When NaAuTe2 (C2/m) (+2% isotropic strain within the (001) plane) is calculated with DFT (PBEsol), the electronic DOS in a window of about ±0.2 eV centered on the Fermi energy is 0.190 states/eV per atom, the mean Fermi velocity ⟨vF⟩ is 7.958 10⁵ m/s, the energy difference ΔE with respect to the unstrained lattice is 4.093 meV atom⁻¹ and the average in-plane stress (tensile positive) is 1.077 GPa.